{"compound": "Cr5Ge3", "space_group": "No. 140", "system": "neutral Vac_Ge, site 4a at 0 0 0.25, Ge-rich", "method": "r2SCAN", "unrelaxed formation energy [eV]": 0.05, "change of net moment [μB]": 0.0}
{"compound": "Y2O4(0 1 0) surface", "space_group": "No. 12", "system": "YO2 termination above YO2", "method": "r2SCAN", "surface energy [J/m2]": 1.48}
{"compound": "Pt4PrB(10-11) surface", "space_group": "No. 191", "system": "Pr termination above Pt", "method": "r2SCAN", "work function [eV]": 3.45}
{"compound": "ZnS", "space_group": "No. 216", "system": "interstitial P diffusion, zinc-blende, q=-1", "method": "HSE06", "migration barrier (in all three dimensions) [eV]": 0.81}
{"compound": "ZnHgMg2S4", "space_group": "No. 121", "system": "Vac_Zn, in the growth that favours it most", "method": "r2SCAN with HSE06 band edges", "remark": "further charges may be stable", "formation energy with Fermi level in mid gap [eV]": 2.24}
{"compound": "monoclinic HfO2", "system": "Ca_Hf–S_O center", "method": "PBE0", "remark": "the host may rearrange around Ca_Hf–S_O(+6); Ca_Hf–S_O(+6) may not be converged; the host may rearrange around Ca_Hf(0); the host may rearrange around S_O(+6); S_O(+6) may not be converged", "binding energy (positive if they attract) (Ca_Hf(0) + S_O(+6) → Ca_Hf–S_O(+6)) [eV]": 1.85}
{"compound": "BaNiSn2Ge", "space_group": "I4mm", "system": "(101) surface, ending in half a plane of Ba over Sn and Ni and, on the other side, ending in half a plane of Ba over Sn and Ge", "method": "r2SCAN", "mean surface energy [J/m²]": 0.75, "mean tensile surface stress averaged over directions [N/m]": 1.7}
{"compound": "SnHfO4", "space_group": "No. 65", "system": "Vac_Sn", "method": "r2SCAN with HSE06 band edges", "transition level above valence band (+4/+3) [eV]": 0.34, "transition level below conduction band (+4/+3) [eV]": 3.78, "transition level above valence band (+1/0) [eV]": 1.32, "transition level below conduction band (+1/0) [eV]": 2.80, "transition level above valence band (0/-3) [eV]": 1.49, "transition level below conduction band (0/-3) [eV]": 2.63}
{"compound": "Na2Nb2P6O21(0001) surface", "space_group": "No. 176", "system": "half a plane of Na termination above Nb, from the bulk band edges", "method": "r2SCAN", "electron affinity [eV]": 3.84}
{"compound": "NiCaBa", "space_group": "No. 12", "method": "r2SCAN+rVV10", "formation energy [eV/atom]": 0.00}
{"compound": "Pt2Te3", "space_group": "No. 166", "system": "single tungsten impurity atom", "method": "r2SCAN+rVV10", "remark": "it replaces Pt; with a chemical potential of -0.31 eV for the replaced atom", "heat of solution from its element [eV]": 1.66}
{"compound": "La3NbO7", "space_group": "Cmcm", "system": "(001) surface, ending in 2 O over LaNb, from the bulk band edges", "method": "r2SCAN", "ionization energy [eV]": 6.09}